Calculated properties

compound	space group	system	theory	result
tetragonal magnesium acetylide	No. 136	-0.8% biaxial strain in the (110) plane	HSE06 hybrid DFT	theoretical direct band gap 3.964 eV
orthorhombic AsOF	No. 33	+3% uniaxial strain along [001], other dimensions held	HSE06+D3(BJ)	min. optical phonon freq. at Γ (imag. as negative) 46.89 1/cm
monoclinic Y4N2O3	No. 12	-	r2SCAN meta-GGA	mean atomic volume 16 Å^3/atom
GaScIn2N4	Cmmm	-	evGW@r²SCAN	theoretical E_gap 1.8 eV
tetragonal CaRu2P2	No. 139	-	HSE06 hybrid DFT	formation enthalpy -1.1 eV per atom
BiGaSb2S6	R3m	-	r²SCAN+D3(BJ)-ATM	theoretical E_gap 0.7 eV
tetragonal AuGaS2	No. 122	-	HSE06 hybrid DFT	theoretical E_gap 1.1 eV
Sr5Bi2O2	P4/mmm	-	MS2	theoretical E_gap 0.7 eV